- β-HfMo2O8 (space group C2/c), (110) surface, ending in O over half a plane of Mo, O, O, 2 O and MoO: r2SCAN meta-GGA filled surface-state position with respect to the VB maximum 0.66 eV, mean tensile surface stress (τ11 + τ22)/2 -0.6 N/m
- K3ZnH5 (space group I4/mcm), (101) surface, ending in half a plane of H over H and K, from the bulk band edges: HSE06 hybrid DFT IP 5.38 eV
- SrCuTeF (space group P4/nmm), (101) surface, ending in Te over CuF: r2SCAN meta-GGA filled surface-state position with respect to the VB maximum 0.37 eV, mean tensile surface stress (τ11 + τ22)/2 0.4 N/m
- α-alumina (space group R-3c), carbon substituting for aluminum adjacent to magnesium substituting for aluminum (CAl–MgAl): r2SCAN meta-GGA transition level ε(3+/2+) measured from the VBM -0.49 eV, transition level ε(2+/+) measured from the VBM -0.04 eV, transition level ε(+/0) measured from the VBM 0.33 eV, transition level ε(0/−) measured from the VBM 4.25 eV, transition level ε(−/2−) measured from the VBM 4.71 eV
- monoclinic BaPd(PO4)2 (space group C2/m), fluorine substituting for oxygen (FO), chemical potentials from equilibrium with the compound's decomposition products, position 4i, (x, y, z) = (0.32, 0, 0.88): r2SCAN with HSE06 band edges (remark: further charges may be stable) ΔEf(q = +1) with the Fermi energy at the VBM -0.89 eV, ΔEf(q = 0) with the Fermi energy at the VBM 0.66 eV
- La2CuAuAl6 (space group P4mm), (001) surface, ending in La over Al and, on the other side, ending in Cu over 2 Al: r2SCAN meta-GGA average surface energy 1.45 J/m², average tensile surface stress (τ11 + τ22)/2 0.0 N/m
- rhombohedral CaBiO3 (space group R3): r2SCAN meta-GGA calculated min. direct gap (incl. SOC) 2.39 eV
- monoclinic hafnium oxide (space group P2_1/c), silicon substituting for hafnium adjacent to fluorine at an interstitial site (Si_Hf–F_i): HSE06 hybrid DFT (remark: the host may rearrange around Si_Hf–F_i(0); Si_Hf–F_i can rearrange into a lower defect; the host may rearrange around F_i(0); F_i can rearrange into a lower defect) Eb (Si_Hf⁰ + F_i⁰ → (Si_Hf–F_i)⁰, energy cost of separating the pair) 0.90 eV
- Si, N migration by the interstitial mechanism, diamond-cubic, charge -1: HSE06 hybrid DFT migration energy for three-dimensional diffusion 0.48 eV
- wurtzite gallium nitride (space group P6_3mc), iron substituting for gallium adjacent to the gallium vacancy (FeGa–VGa): HSE06 hybrid DFT transition level ε(2−/3−) measured from the VBM 2.19 eV, transition level ε(2−/3−) measured down from the CBM 1.00 eV
- tetragonal BiMnSnO6 (space group P4_2nm), (210) surface plane, O termination above O, O (out of BiMnSnO2) and BiMnSn, from the bulk band edges: HSE06 hybrid DFT electron affinity (EA) 6.11 eV
- monoclinic La3AlCrS7 (space group P2_1), (001) surface plane, S termination above S and La, from the bulk band edges: HSE06 hybrid DFT IP 5.46 eV
- orthorhombic Ti2Ge3Si (space group Pmma), neutral titanium vacancy (VTi), 2f site (0.25, 0.5, 0.61), under Ti-rich conditions: r2SCAN meta-GGA formation energy before relaxation 2.68 eV, total magnetic moment change ΔM 0.0 μ_B
- cubic Zn4P6N12S (space group I-43m), zinc vacancy (VZn): HSE06 hybrid DFT transition level ε(−/2−) measured from the VBM 1.49 eV, transition level ε(−/2−) measured down from the CBM 4.34 eV
- triclinic BiZn2VO6 (space group P-1), terbium substituting for bismuth (Tb_Bi), at the allowed chemical potentials that minimize its formation energy: r2SCAN with HSE06 band edges formation energy with the Fermi level at midgap 1.10 eV
- cubic Zn8TeSe7 (space group F-43m), nitrogen substituting for tellurium (NTe): r2SCAN with HSE06 band edges transition level ε(0/−) measured from the VBM 0.10 eV, transition level ε(0/−) measured down from the CBM 2.02 eV